First-principles data

With rev-vdW-DF2, we obtain for the band of the N-H stretch of NH bonded to C and Hf (one mode per cell) at the reacting site after the step O-HfCl3* + MeNH2 → O-HfCl2(NHMe)* + HCl (earlier: HfCl4 binds at O-H and loses Cl as HCl) on α-cristobalite SiO2(101) surface with 4.9 single silanol groups per nm² (1.6 nm² cell) (remark: the product may have lower forms) a d_avg of the bonds involved in the stretching mode of 1.027 Å.